zinc-blende AlAs in F-43m, La on Al's site, neutral by r2SCAN + T-matrix and Boltzmann transport (remark: this method missed its lab check) -> lattice thermal conductivity κ_L (300 K, 1e17 defects/cm³) 99.6 W/(m·K), κ_L at 300 K with 1 × 10¹⁸ defects/cm³ 93.9 W/(m·K), lattice thermal conductivity at 300 K for a defect concentration of 1 × 10¹⁹ cm⁻³ 68.2 W/(m·K), lattice heat conductivity for 1 × 10²⁰ defects per cubic centimetre at 300 K 25.9 W/(m·K), phonon thermal conductivity at 300 K and a defect density of 1 × 10²¹ cm⁻³ 6.97 W/(m·K)
aqueous oxidation of the Ge-Ge bond of GeH(SiH3)2-GeH3 (a cluster model of SiGe) by HO2⁻, 1 M etchant, +3 explicit H2O, multi-step oxidation by ωB97M-V/SMD//B3LYP-D4 (remark: this method missed its lab check; ωB97M-V's barriers for Ge and SiGe are far above those from measured etch rates) -> gas-phase electronic energy term in the Gibbs free energy barrier ΔG‡ at 25 °C 11.0 kJ/mol, continuum solvation component of the Gibbs free energy barrier at 25 °C 60.2 kJ/mol, ZPE contribution to ΔG‡ at 25 °C -0.9 kJ/mol, thermal contribution to the activation enthalpy (excluding zero-point energy) at 25 °C 4.4 kJ/mol, entropy correction (-TΔS) to the Gibbs activation energy at 25 °C 41.0 kJ/mol
free-standing (100) slab of tetragonal (P42/nmc) HfO2 with 8 cation layers, reference cell for hkl: 3.6 × 3.6 × 5.2 Å, adsorbate loading per face: 1 HF per 37 Å² by r2SCAN+rVV10 (remark: not checked against measurements; it may have no barrier to the lower form; sensitive to the arrangement of H; only metastable; the k-mesh can miss a band edge) -> mean ionization potential (IP) of the top and bottom surfaces 7.54 eV, electron affinity E_vac − E_C (avg. of both sides) 2.65 eV, calculated band gap (counting any surface states) 4.90 eV
Si(100)-(2×1), with one F on each dimer atom, surface Si atom (bonded to F and 2 Si, and to N of the adsorbate; 1.3 Å below the adsorbate-free surface's top heavy atom) beside intact adsorbed SiMe3(NMe2), coverage 0.85 per nm² by PBEsol ΔSCF on r2SCAN+rVV10 geometries (remark: its lab check passed, but had no case like this) -> Si 2p3/2 XPS binding energy referred to the vacuum level of the surface before adsorption and calibrated to a single measured peak 106.95 eV, binding energy offset of the silicon 2p3/2 photoemission peak from the substrate's own peak 1.32 eV
ZrO2:Sc (Pca2₁, 6.25% cation-site substitution, 1.56% of O sites vacant for charge balance), coherently strained (001) film, -1% biaxial, disorder represented by one Zr30Sc2O63 quasirandom cell, single ferroelectric domain, 1-axis long, 3-axis parallel to the fluorite-referenced polarization by r2SCAN+rVV10 (remark: not checked against measurements) -> piezoelectric stress coefficient e33 -1.11 C m⁻², piezoelectric stress coefficient e31 -0.90 C m⁻², piezoelectric stress coefficient e32 -1.75 C m⁻², piezoelectric stress coefficient e15 -0.10 C m⁻², piezoelectric stress coefficient e24 0.78 C m⁻²
dissociative electron attachment to gas-phase OsF yielding F⁻ and Os by r2SCAN-D4//ωB97X-D3(BJ) (remark: not checked against measurements; includes a large, rough spin-orbit shift) -> thermochemical threshold E_th(0 K) 1.53 eV
alpha-Al2O3 in R-3c, Ru on Al's site, net spin 3 μB at charge +2 and 2 μB at charge +1 by HISS (remark: such values missed their lab check) -> vertical luminescence energy for conduction-band electron capture, initial defect charge +2 6.67 eV, vertical photoionization energy for electron emission from charge state +1 8.84 eV, vertical PL energy, valence band hole captured by the defect at q = +1 0.60 eV, vertical hole photoionization energy of the defect in charge state +2 2.77 eV
decomposition of adsorbed RuCl(CO) to adsorbed RuCl and adsorbed CO on the Ru(0001) surface by harmonic transition-state theory on r2SCAN+rVV10//rev-vdW-DF2 (remark: the same calculation in rev-vdW-DF2 missed its lab check on barriers) -> log10 of the forward rate coefficient in s⁻¹ at 200 °C 8.3, log10 of the forward rate coefficient in s⁻¹ at 300 °C 9.1, log10 of the forward rate coefficient in s⁻¹ at 400 °C 9.7, log10(k_rev/s⁻¹) at 300 °C, per site at unit coverages 9.0
wurtzite AlN doped with 8.33% Lu on the cation sites, (0001) film, equibiaxial strain +3%, one SQS realization, cell contents Al44Lu4N48 by PBEsol (remark: not checked against measurements) -> v_L along c at constant D 8.56 km/s
gaseous tris(acetylacetonato)cobalt (Co(acac)3), C atom (bonded to H and 2 C; one of 3 alike), free gas-phase molecule by PBEsol ΔSCF on r2SCAN+rVV10 geometries -> E_B(C 1s) (E_vac = 0, calibrated to one experimental line) 289.22 eV, ΔE_B(C 1s) relative to C bound to 4 H in CH4(g) -1.62 eV
wurtzite ZnO in P63mc, oxygen–zinc divacancy, charge +2, spin 1, about Cs symmetry, nucleus: O with 3 Zn at 1.90 to 1.91 Å, 3.38 Å from the atom with the most spin by PBEsol on HSE06 geometries -> ¹⁷O hyperfine coupling (A_xx + A_yy + A_zz)/3 -4.76 MHz, anisotropic ¹⁷O hyperfine coupling constant b (A∥ = a + 2b) -7.02 MHz, quadrupolar coupling constant χ of oxygen-17 2.05 MHz, spin density integrated over the atom's Voronoi cell 0.121 electrons
CF4 adsorbed on hydroxylated bixbyite Y2O3(111), with 3.1 bridging OH per nm², coverage 0.52 per nm², intact by r2SCAN+rVV10 -> surface preparation energy (distortion to the adsorption geometry) 0.00 eV, E_def(adsorbate) 0.00 eV, interaction energy of the deformed adsorbate and surface -0.40 eV, change in nonlocal dispersion energy on adsorption -0.23 eV, ΔZPE of adsorption 0.02 eV, maximum harmonic frequency of the adsorbate 1265 cm^-1
the aqueous cleavage of the Si-Si bond of Si(SiH3)2(OH)-SiH3 (a cluster model of silicon) by water, 6 further explicit waters, in pure water, associative path by LC-ωPBE-D3(BJ)/SMD//B3LYP-D4 (remark: this method missed its lab check; in ωB97M-V/SMD it lies below a neighboring minimum, so is no barrier from that side) -> relative Gibbs energy of the third transition state (hydrogen transfer, 25 °C, separated reactants = 0) 95.3 kJ/mol
an isolated pair of neutral He and Te atoms, lowest electronic state found, positive if the Te end is positive by scalar-relativistic r2SCAN -> μ(R = 0.1 Å) -0.07 D, μ(R = 0.125 Å) -0.09 D, μ(R = 0.15 Å) -0.09 D, μ(R = 0.2 Å) -0.07 D, μ(R = 0.25 Å) -0.12 D, μ(R = 0.3 Å) -0.16 D
an isolated pair of neutral Os and Pt atoms, lowest electronic state found, relative to the separate atoms by scalar-relativistic Hartree-Fock (remark: not checked against measurements; lacks spin-orbit coupling, which matters here) -> interatomic potential at 1.1 Å 192.0 eV, interatomic potential at 1.2 Å 118.7 eV, interatomic potential at 1.3 Å 74.00 eV, interatomic potential at 1.4 Å 46.49 eV, interatomic potential at 1.5 Å 29.60 eV, interatomic potential at 1.6 Å 19.15 eV
electron-impact ion-pair formation from gas-phase Mo(PF3)2 yielding Mo(PF3)⁺ and PF3⁻ by r2SCAN-D4//ωB97X-D3(BJ) (remark: not checked against measurements; a ground state's spin is unsure) -> thermochemical threshold E_th(0 K) 8.14 eV
Ba-substituted perovskite SrTiO3 (1 Ba on Sr sites per 4 formula units), (001) film clamped to the lattice of SrMoO3, space group Pmm2, pseudocubic axes a ≤ b, single domain at 0 K and fixed strain by PBEsol (remark: the same calculation in r2SCAN+rVV10 missed its lab check; for one orientation of the dopants; the cell is polar, so this may be a frozen ferroelectric's response; its symmetry isn't settled; omits the quantum motion that keeps real SrTiO3 non-polar) -> lowest principal static k-value 55.8, intermediate principal static relative permittivity 111, largest principal component of the total (electronic + ionic) static dielectric tensor 291
gas-phase reaction Al(C2H5)2Cl → AlH(C2H5)Cl + C2H4 by PBE0-D3(BJ) (remark: the same calculation in ωB97M-V missed its lab check on main-group barriers; the saddle lies below the separated products) -> one-step enthalpy of activation, 298 K 132.2 kJ/mol, transition-state entropy relative to reactants at 298 K and 1 bar, one step -13 J/(mol K)
gas-phase reaction TeH(NEt2) → Te + HNEt2 by CCSD(T)//PBE0-D3(BJ) (remark: not checked against measurements; the products need a change of spin) -> Δ‡H at 298 K (one step) 127.3 kJ/mol
B2 ZrRu in Pm-3m, r2SCAN structure by HSE06 + Boltzmann transport with a constant mean free path (remark: not checked against measurements) -> [ρ(B) − ρ(0)]/ρ(0) (orbital, B ⊥ J, mean of three axes, Bλ = 100 T nm) 0.71 %, [ρ(B) − ρ(0)]/ρ(0) (orbital, B ⊥ J, mean of three axes, Bλ = 1000 T nm) 38 %, relative resistivity change from orbital motion in a longitudinal magnetic field, averaged over three axes at Bℓ = 100 T nm 0.047 %, relative resistivity change from orbital motion in a longitudinal magnetic field, averaged over three axes at Bℓ = 1000 T nm 0.91 %
the fcc Cu(111) / about 10 Å of melt-quenched TaN / fcc Cu(111) junction, the lowest in energy of 3 small samples, listed from the bottom up, close-packed rows parallel, the two leads aligned by r2SCAN (remark: a learned potential made the glass) -> bottom Cu net Bader charge per unit interface area -3.5 e/nm², areal Bader charge density of the TaN 5.0 e/nm², net Bader charge of the upper Cu normalised to interface area -1.5 e/nm²
single Zr adatom on monolayer MoS2 by r2SCAN+rVV10 -> shortest distance to an S atom at the transition state of the lowest-barrier hop 2.33 angstrom, height above the topmost atom of the clean surface at the saddle point of the lowest-barrier hop 1.52 angstrom, Bader partial charge at the lowest-barrier hop's transition state 1.32 e, magnitude of the adatom's Hirshfeld spin moment at the transition state of the lowest-barrier hop 1.40 Bohr magnetons
bare a-InGaZnO4, C atom (bonded to 3 H and N; one of 8 alike) of intact adsorbed Ti(NMe2)4, areal coverage of 0.86 per square nanometer by r2SCAN ΔSCF on r2SCAN+rVV10 geometries (remark: its lab check passed, but had no case like this; one small patch, and a learned potential made the glass; at best metastable, as a reacted form is lower) -> C 1s XPS binding energy referred to the vacuum level of the surface before adsorption and calibrated to a single measured peak 291.17 eV
clean NiO(100) surface, etch step CF4(g) → CF3 (on 1 Ni and 1 O) + F (on 1 Ni) (CF4 breaking its C-F bond), 1.38 nm² supercell by RPBE//r2SCAN+rVV10 (remark: not checked against measurements; no Hubbard U) -> pre-reaction adsorption energy, negative for a bound state 0.27 eV, reaction energy relative to the separated reactants 0.54 eV
m-ZrO2 (101) slab in vacuum (P21/c, 7 cation layers), nothing adsorbed on either face by HSE06 on r2SCAN+rVV10 geometries (remark: not checked against measurements; the k-mesh can miss a band edge) -> E_ea relative to the bulk conduction-band edge (mean of both sides) 1.67 eV
gaseous MnO⁻, quintet, anion of: manganese monoxide by ωB97X-D3(BJ) -> zero-point vibrational energy (ZPVE) 0.050 eV, vibrational constant ω_e 800 cm^-1
added Au atom in a-Ta50Si20N30, relaxed from the largest voids, site-averaged by PBEsol on r2SCAN geometries (remark: not checked against measurements; a learned potential made the glass; the glass settled further at some sites) -> solution energy referenced to bulk Au 0.45 eV
Si3N4 in P63/m, β-Si3N4-type lattice, compressed along [10-10], other strains unconstrained by r2SCAN -> minimum Si–N distance at maximum stress among atoms that are neighbors in the unstrained crystal 1.68 angstrom, length of the longest original Si–N bond at the stress maximum 1.75 angstrom
an isolated pair of neutral B and Au atoms, lowest electronic state found, spin-unrestricted by scalar-relativistic r2SCAN -> 2M_S at R = 0.5 Å 2, 2M_S at R = 0.6 Å 2, 2M_S at R = 0.7 Å 0.00, 2M_S at R = 0.8 Å 0.00, 2M_S at R = 0.9 Å 0.00, 2M_S at R = 1 Å 0.00
Sc(CH3C(CH2)CH3)I2 adsorbed on Al/Sc-terminated Al3Sc(111) by RPBE//rev-vdW-DF2 (remark: the same calculation in rev-vdW-DF2 missed its lab check) -> formation energy ΔE_f with respect to solid scandium and gaseous CH4, HI and H2 -0.82 eV
SiO2 model cluster Si(OSiH3)(OH)F-OSiH3 at the second transition state of its silicon–oxygen bond scission by HF in aqueous medium, 3 further explicit waters, etchant at 1 mol/L, associative path; at this point: H transfer by ωB97M-V/SMD//B3LYP-D4 -> Wiberg bond order (WBO) of the silicon–oxygen bond to the leaving group 0.46, q_IAO(central Si) 1.97 e, intrinsic atomic orbital (IAO) charge of the departing oxygen -0.91 e
Ca-substituted perovskite SrTiO3 (5 Ca on Sr sites per 8 formula units), one quasi-random atomic arrangement, vanishing stress tensor, symmetry Pm, pseudo-cubic axes a, b, c from shortest to longest by r2SCAN+rVV10 (remark: not checked against measurements) -> length of lattice vector a 3.840 angstrom, b-axis lattice constant 3.850 angstrom, length of lattice vector c 3.852 angstrom, V_cell/Z 56.95 Å^3